At the HSE06 level, AlInGa2O6 [P-3m1] shows a theoretical band gap of 3.89 eV.
According to PBEsol, ordered Sn0.25Si0.25Ge0.5 [I-42d] (-3% biaxial strain in the (001) plane) (remark: doubtful: the gap is so narrow that the bands may be inverted) has a mean electron effective mass of 0.25 electron masses.
According to PBE+U, BaGdFe4O7 [P21] has a largest spin moment on one atom of 6.840 μB.
At the PBE level, CsCl-type RhY (remark: doubtful) shows a density of states within about 0.2 eV of the Fermi level of 0.371 states/eV per atom and a mean Fermi velocity of 3.640 10⁵ m/s.
At the HSE06@PBE level, ZnPbS2 [P3m1] shows a theoretical band gap of 1.52 eV.
At the PET-OMat-S (machine-learned potential) level, CrNb4N5 [I4/mmm] (remark: not the ground state) shows a shear modulus (Hill average) of 118.3 GPa, a Young's modulus (Hill average) of 310.6 GPa, an elastic constant C11 of 448.9 GPa, an elastic constant C12 of 284.1 GPa, an elastic constant C13 of 138.4 GPa and an elastic constant C33 of 485.6 GPa.
At the PBEsol level, LaLiO2 [C2/m] shows a mean distance from the La site to its 6 nearest neighbours of 2.427 Å.
According to PBE, Ca4PdO6 [R-3c] (-1.2% biaxial strain in the (0001) plane) has a mean electron effective mass of 1.72 electron masses.
According to r²SCAN, MoRu [Cmmm] has a density of 11.11 g/cm³, a lattice constant c of 12.15 Å and a mean distance from the Ru site to its 8 nearest neighbours of 2.679 Å.
According to PBEsol, Pt2Si [P-62m] (+3% uniaxial strain along [1-100]) has a density of states within about 0.2 eV of the Fermi level of 0.195 states/eV per atom, an energy relative to the unstrained cell of 3.156 meV/atom and a uniaxial stress, positive in tension of 2.583 GPa.
According to HSE06@PBE, In2SeS [P-3m1] (+0.5% biaxial strain in the (0001) plane) has a theoretical smallest direct gap of 1.172 eV.
At the PBEsol level, CuGaSSe [Cc] (remark: doubtful) shows a shortest distance from Ga to its first shell of neighbours of 2.307 Å.